{"compound": "a-HfO₂/1L-WS₂ heterostructure", "system": "W atom (bonded to 5 S at 2.37 to 2.41 Å; 2.4 Å from the defect's centre; 3.0 Å into the monolayer WS2 from the other interface) at an S vacancy (charge -1; spin moment 1 μB; 1.5 Å into the monolayer WS2 from the interface) in a stack", "method": "r2SCAN ΔSCF on HSE06+D3(BJ) geometries", "remark": "atoms' shifts narrowly missed their lab check; one small model of the interface; the mean of any spin-split line", "W 4f binding-energy shift relative to the defect-free monolayer WS₂ mean line [eV]": -0.90}
{"compound": "2H-MoS₂", "space_group": "#194", "system": "oxygen–tungsten complex (O_S–W_Mo), 2H polytype, at the measured lattice, charge 0, atom: W with 1 O at 2.05 Å and 5 S at 2.39 to 2.41 Å, part of the defect", "method": "PBEsol ΔSCF on r2SCAN geometries", "remark": "such values missed their lab check, which had only other elements", "W 4f XPS chemical shift vs. W on the Mo site (q = 0) [eV]": 0.24}
{"compound": "a-HfO₂/1L-WSe₂ heterostructure", "system": "W atom (bonded to 5 Se at 2.48 to 2.53 Å and 1 W at 3.14 Å; 2.6 Å from the defect's centre; 3.1 Å into the monolayer WSe2 from the other interface) at a Se vacancy (charge -2; 1.6 Å into the monolayer WSe2 from the interface) in a stack", "method": "HSE06 ΔSCF on HSE06+D3(BJ) geometries", "remark": "atoms' shifts narrowly missed their lab check; one small model of the interface", "W 4f binding-energy shift relative to the defect-free monolayer WSe₂ mean line [eV]": -1.41}
{"compound": "2H-WS₂", "space_group": "#194", "system": "tantalum–vacancy complex (Ta_W–V_S), 2H polytype, at the measured lattice, charge -1, atom: W with 5 S at 2.38 to 2.40 Å and 1 Ta at 3.04 Å, 2.4 Å from the defect", "method": "HSE06 ΔSCF on r2SCAN geometries", "remark": "such values missed their lab check, which had only other elements", "E_B(W 4f) − E_B(W 4f, perfect crystal) [eV]": -0.70}